[r²SCAN+rVV10] Tl3BBr6 in No. 36: average Bader volume of Tl = 33.4 Å³, average Bader volume of B = 4.5 Å³, average Bader volume of Br = 37.9 Å³
[DFT (r2SCAN)] ErNi4Au in No. 216: average Bader volume of Er = 13.3 Å³, average Bader volume of Ni = 12.1 Å³, average Bader volume of Au = 19.6 Å³
[r²SCAN+rVV10] C21H16OS in No. 2: average Bader volume of C = 10.8 Å³, average Bader volume of H = 6.7 Å³, average Bader volume of O = 14.7 Å³, average Bader volume of S = 26.6 Å³
[DFT (r2SCAN)] AgGa2 in No. 164: average Bader volume of Ag = 18.3 Å³, average Bader volume of Ga = 16.6 Å³
[DFT (r2SCAN)] MoNi2Rh in No. 62: average Bader volume of Mo = 12.7 Å³, average Bader volume of Ni = 11.0 Å³, average Bader volume of Rh = 15.1 Å³
[DFT (r2SCAN)] Ca2NiRhZn in No. 44: average Bader volume of Ca = 14.2 Å³, average Bader volume of Ni = 21.3 Å³, average Bader volume of Rh = 27.5 Å³, average Bader volume of Zn = 20.1 Å³
[DFT (r2SCAN)] Nb2RuIr in No. 123: average Bader volume of Nb = 13.0 Å³, average Bader volume of Ru = 17.3 Å³, average Bader volume of Ir = 20.1 Å³
[DFT (r2SCAN)] Cu11Ga9 in P2/m: average Bader volume of Cu = 12.7 Å³, average Bader volume of Ga = 14.9 Å³
[DFT (r2SCAN)] Y3Ge2 in No. 127: average Bader volume of Y = 19.9 Å³, average Bader volume of Ge = 31.4 Å³
[DFT (r2SCAN)] Pd15Zn4Bi in No. 123: average Bader volume of Pd = 15.9 Å³, average Bader volume of Zn = 11.3 Å³, average Bader volume of Bi = 18.2 Å³
[DFT (r2SCAN)] BaZr5N7 in No. 63: average Bader volume of Ba = 21.0 Å³, average Bader volume of Zr = 11.3 Å³, average Bader volume of N = 14.3 Å³
[DFT (r2SCAN)] ZrMn2 in No. 194: average Bader volume of Zr = 16.2 Å³, average Bader volume of Mn = 16.8 Å³
[r²SCAN+rVV10] Sc4Bi2SbTe in No. 10: average Bader volume of Sc = 12.5 Å³, average Bader volume of Bi = 39.9 Å³, average Bader volume of Sb = 39.1 Å³, average Bader volume of Te = 38.5 Å³
[DFT (r2SCAN)] Sc2ZrAuN in No. 123: average Bader volume of Sc = 10.9 Å³, average Bader volume of Zr = 14.8 Å³, average Bader volume of Au = 35.3 Å³, average Bader volume of N = 13.1 Å³
[DFT (r2SCAN)] Y7Rh2S2 in No. 44: average Bader volume of Y = 19.2 Å³, average Bader volume of Rh = 36.7 Å³, average Bader volume of S = 28.7 Å³
[DFT (r2SCAN)] LaMg7Ni5 in No. 44: average Bader volume of La = 24.1 Å³, average Bader volume of Mg = 8.0 Å³, average Bader volume of Ni = 28.0 Å³
[DFT (r2SCAN)] LaRhTl in P-62m: average Bader volume of La = 22.2 Å³, average Bader volume of Rh = 23.9 Å³, average Bader volume of Tl = 25.1 Å³
[DFT (r2SCAN)] BaNi2Zn3 in No. 63: average Bader volume of Ba = 25.9 Å³, average Bader volume of Ni = 15.4 Å³, average Bader volume of Zn = 16.4 Å³
[r²SCAN+rVV10] Fr2NaTlCl6 in No. 225: average Bader volume of Fr = 41.5 Å³, average Bader volume of Na = 8.8 Å³, average Bader volume of Tl = 17.1 Å³, average Bader volume of Cl = 32.0 Å³
[DFT (r2SCAN)] Ca2LaMg2In2 in R-3m: average Bader volume of Ca = 18.8 Å³, average Bader volume of La = 27.9 Å³, average Bader volume of Mg = 12.4 Å³, average Bader volume of In = 59.1 Å³
[r²SCAN+rVV10] Ge2SiF8 in No. 12: average Bader volume of Ge = 17.1 Å³, average Bader volume of Si = 2.3 Å³, average Bader volume of F = 14.1 Å³
[DFT (r2SCAN)] NaZr2(PO4)3 in R-3c: average Bader volume of Na = 10.0 Å³, average Bader volume of Zr = 10.0 Å³, average Bader volume of P = 2.8 Å³, average Bader volume of O = 17.4 Å³
[DFT (r2SCAN)] Zr6AlO in No. 148: average Bader volume of Zr = 20.5 Å³, average Bader volume of Al = 24.7 Å³, average Bader volume of O = 10.6 Å³
[DFT (r2SCAN)] AgAu4Zn2Al in R-3m: average Bader volume of Ag = 15.7 Å³, average Bader volume of Au = 21.2 Å³, average Bader volume of Zn = 11.7 Å³, average Bader volume of Al = 6.2 Å³
[r²SCAN+rVV10] C4H14Cl4N2Pd in No. 14: average Bader volume of N = 12.6 Å³, average Bader volume of H = 4.6 Å³, average Bader volume of Pd = 16.9 Å³, average Bader volume of C = 8.1 Å³, average Bader volume of Cl = 28.6 Å³
[DFT (r2SCAN)] CaSiO3 in No. 74: average Bader volume of Ca = 10.2 Å³, average Bader volume of Si = 2.5 Å³, average Bader volume of O = 10.9 Å³
[DFT (r2SCAN)] Rh2IrIn3 in No. 65: average Bader volume of Rh = 17.8 Å³, average Bader volume of Ir = 20.3 Å³, average Bader volume of In = 14.4 Å³
[DFT (r2SCAN)] YSc2HfS6 in No. 146: average Bader volume of Y = 14.6 Å³, average Bader volume of Sc = 10.5 Å³, average Bader volume of Hf = 12.9 Å³, average Bader volume of S = 28.7 Å³
[DFT (r2SCAN)] Sc3HfIn in No. 11: average Bader volume of Sc = 15.3 Å³, average Bader volume of Hf = 32.1 Å³, average Bader volume of In = 36.9 Å³
[r²SCAN+rVV10] K6TcP4 in No. 186: average Bader volume of K = 24.4 Å³, average Bader volume of Tc = 18.2 Å³, average Bader volume of P = 43.2 Å³
[DFT (r2SCAN)] Ca2LaPaN4 in P2/m: average Bader volume of Ca = 13.0 Å³, average Bader volume of La = 18.9 Å³, average Bader volume of Pa = 17.1 Å³, average Bader volume of N = 17.1 Å³
[r²SCAN+rVV10] LaBiS in No. 139: average Bader volume of La = 22.3 Å³, average Bader volume of Bi = 31.6 Å³, average Bader volume of S = 29.5 Å³